First-principles data

Crystal & System & Functional & Remark & Quadrupole coupling C_Q of ¹⁷O [MHz] \\
\hline
a-InGaZnO$_{4}$ & O atom (bonded to 1 Ga and 3 Zn; 3.89 Å from the defect) at interstitial H (charge -1; as a hydroxyl; nearest metals Zn at 2.4 Å, Zn at 2.4 Å, Zn at 2.5 Å, In at 2.7 Å and Ga at 2.8 Å) & HSE06 on r2SCAN geometries & such values missed their lab check; a learned potential made the glass; metals trap two of the electrons, and in HSE06 such forms are almost never as stable as charge +1; includes a lasting rearrangement of the glass & -3.26 \\